{"compound": "rhombohedral SrPt2In", "space_group": "R-3m", "method": "r²SCAN", "⟨V_Bader⟩(Sr) [Å³]": 19.8, "⟨V_Bader⟩(Pt) [Å³]": 27.9, "⟨V_Bader⟩(In) [Å³]": 20.6}
{"compound": "orthorhombic CaGe2O5", "method": "r2SCAN + SOC", "SOC-induced valence-band spin splitting [meV]": 0.00, "k-linear spin-splitting coefficient of the valence band [eV Å]": 0.00, "conduction-band spin splitting [meV]": 0.00, "coefficient α of the linear-in-k spin splitting in the conduction band [eV Å]": 0.00}
{"compound": "tetragonal Sr2Au4ZnSn3", "space_group": "P-4m2", "method": "r²SCAN", "modulus of the zinc nuclear quadrupole coupling e²Qq/h [MHz]": 3.39, "highest pure quadrupole resonance frequency of zinc [MHz]": 1.02}
{"compound": "cubic ScRhIrAl", "space_group": "F-43m", "method": "r²SCAN", "volume-normalised absorption cross-section of a small spherical particle in water over 400–700 nm [μm²/μm³]": 19, "volume-normalised absorption cross-section of a small spherical particle in water over 700–1350 nm [μm²/μm³]": 4.3}